DFT results

- Sn$_{3}$SiO$_{8}$ (space group P3m1): rigid-ion Morse (force field) cell volume per atom 25.6 Å³/atom